Q: What does r2SCAN give for P substituting for Sb (next to 1 Al, 2 Ga and 1 In) in InGa4AlSb6 (P2) (1 in 24)?
A: The substitution energy E_sub is -0.29 eV.